Calculated properties

Formula	Space group	System	Method	Result
KZrTe2	R3m	-	r2SCAN meta-GGA	average DOS within approximately ±0.4 eV of the Fermi level 0.542 states/eV per atom
Sc2CuAuGa2	Pmc21	-	DFT (PBEsol)	average DOS within approximately ±0.4 eV of the Fermi level 0.556 states/eV per atom; mixing enthalpy with respect to Pnma ScCuGa and Pnma ScAuGa 1.872 meV per atom
Hf2Ta3VC6	P3m1	neutral missing carbon atom (Va_C) (site 2 of 6), 48-atom cell	TM	average DOS within approximately ±0.4 eV of the Fermi level 0.307 states/eV per atom
Sr2PtZn3Ge4	P-4m2	neutral Ge-on-Zn antisite (5-fold site), 30-atom cell	HSE06 hybrid DFT	average DOS within approximately ±0.4 eV of the Fermi level 0.254 states/eV per atom